DFT results

When InLa2O6Sc (P4/mmm) is calculated with GGA-PBEsol (remark: doubtful: it includes the strain energy of another functional's geometry), the formation energy per atom is -2.9 eV per atom.